Computed values

According to BEEF-vdW, a (111)-oriented surface of cubic Fr2WBr6 [Fm-3m, #225] (18.5 Å thin film) has an E_surf of 0.13 J m⁻².
According to DFT (PBEsol), a (10-10)-oriented surface of trigonal TaMoAs2 [P-3m1, #164] (5.7 Å thin film) has an E_vac − E_F of 4.63 eV.
At the PET-OMat-S (machine-learned potential) level, monoclinic Ru2Co2NiSi10 [C2/m, #12] shows a modulus of rigidity (Hill average) of 51.92 GPa, a Young's modulus (Voigt–Reuss–Hill average) of 140.2 GPa, a Poisson's ratio (Voigt–Reuss–Hill average) of 0.350, a longitudinal wave speed c_L in a polycrystal of 6.514 km s⁻¹, a transverse wave speed c_T in a polycrystalline solid of 3.126 km s⁻¹ and an elastic Debye temperature θ_D of 436.9 K.
According to BLYP, a (010)-oriented surface of orthorhombic Sr2IrGe [Amm2, #38] (11.8 Å thin film) has a density of states within about 0.2 eV of the Fermi energy of 0.703 states/eV per atom.
According to DFT (PBEsol), a hafnium-for-zirconium substitution in orthorhombic Zr2Ir3PtSi4 [C222, #21] (sublattice concentration 1/6) has a substitutional energy of 0.42 eV.
At the OFR2 level, an oxygen-for-nitrogen substitution (site 2 of 2) in triclinic MgSc3N [P1, #1] (sublattice concentration 1/6) (remark: doubtful: it includes the strain energy of another functional's geometry) shows a substitutional energy of -1.90 eV.
At the vdW-DF-C09 level, tetragonal La2Bi2O4IBr3 [I4mm, #107] (remark: doubtful: it includes the strain energy of another functional's geometry) shows a formation energy from the elements of -2.32 eV per atom.
According to vdW-DF2, a mercury-for-sodium substitution in monoclinic CsKNa2Te2 [C2/m, #12] (sublattice concentration 1/8) (remark: doubtful: the moment doesn't fit the electron count, so bands are partly filled on this k-mesh) has a net spin magnetic moment per cell of 0.524 μ_B and a highest spin moment of any atom of 0.123 μ_B.
At the vdW-DF3-opt2 level, a (0001)-oriented surface of rhombohedral Ta2Nb5 [R-3m, #166] (6.6 Å thin film) shows an E_surf of 2.95 J m⁻².
According to MACE-MPA-0+D3(BJ) (machine-learned potential), monoclinic Lu4SO7 [Cm, #8] has a mean atomic volume of 13.1 A^3/atom.
According to DFT (PBEsol), a neutral palladium-on-lanthanum antisite defect in tetragonal LaPdMnGe2 [I-4m2, #119] (supercell of 25 atoms) has a density of states within about 0.4 eV of the Fermi energy of 0.611 states/eV per atom, a spin polarisation in the vicinity of the Fermi level of 1.31 %, a net spin magnetic moment per cell of 16.78 μ_B and a highest spin moment of any atom of 3.298 μ_B.
According to DFT (PBEsol), a (11-20)-oriented surface of rhombohedral SrLaTeSe [R3m, #160] (8.8 Å thin film) has an E_vac − E_F of 2.68 eV.